DFT results

crystal & symmetry & functional & remark & net magnetic moment [μB per atom] & measured \\
\hline
Li$_5$CuSbAs & Pmma, orthorhombic & r2SCAN+rVV10 & - & 0.00 & - \\
CaMg$_2$TeO$_6$ & R3, rhombohedral & DFT (r2SCAN) & - & 0.00 & - \\
MgZrNi$_4$ & F-43m, cubic & DFT (r2SCAN) & - & 0.00 & - \\
CsF$_3$ & P4/mmm, tetragonal & r2SCAN+rVV10 & - & 0.00 & - \\
BaPS$_3$ & P2$_1$/c, monoclinic & DFT (PBE) & - & 0.00 & - \\
ScZr$_3$ & P6$_3$/mmc, hexagonal & DFT (r2SCAN) & - & 0.00 & - \\
ScRh$_2$Be & Fm-3m, cubic & DFT (r2SCAN) & - & 0.00 & - \\
CsAgCl$_2$ & Fddd, orthorhombic & DFT (PBE) & - & 0.00 & - \\
Zr5O8Se2 & I-4m2 & DFT (r2SCAN) & - & 0.00 & - \\
Ag2BiSbSe4 & Imma & r2SCAN+rVV10 & - & 0.00 & - \\
Ti$_4$Co$_7$Si$_4$ & P-43m, cubic & DFT (r2SCAN) & - & 0.34 & - \\
SnGe$_2$S$_6$ & Fdd2, orthorhombic & DFT (PBE) & - & 0.00 & - \\
KUWO$_6$ & P4/nmm, tetragonal & r2SCAN+U & - & 0.00 & - \\
Cs4CoFe3O8 & P1 & r2SCAN+U & - & 0.06 & - \\
Lu4CuFe2O12 & C2 & r2SCAN+U & - & 0.00 & - \\
TiSnF$_8$ & Amm2, orthorhombic & r2SCAN+rVV10 & - & 0.00 & - \\
Rb$_2$AgF$_5$ & P4/mmm, tetragonal & DFT (r2SCAN) & - & 0.00 & - \\
Ni$_2$AsSe & P-6m2, hexagonal & DFT (PBE) & - & 0.00 & - \\
Li$_5$LuS$_4$ & P-42m, tetragonal & DFT (r2SCAN) & - & 0.00 & - \\
CaMg$_2$Zn$_3$P$_4$ & P-3m1, trigonal & r2SCANh & - & 0.00 & - \\
Lu$_2$YPd$_2$ & P3m1, trigonal & DFT (r2SCAN) & - & 0.00 & - \\
NaNiSn$_3$ & Pm-3m, cubic & DFT (r2SCAN) & - & 0.00 & - \\
SbOCl$_5$ & P-1, triclinic & r2SCAN+D4 & - & 0.00 & - \\
TbGa & Cmcm, orthorhombic & DFT (PBE) & 4f moments left out & 0.00 & saturation moment per atom = 4.5 μB (CrB type) \\